First-principles data

According to r2SCAN, GdNb5Os4 (P4/m) has a largest atomic moment of 7.03 μB, a magnetisation of 0.48 T, a size of the spin polarisation at Fermi level of 2 % and a lead of parallel spins over the best other order of 0.0 meV per magnetic atom.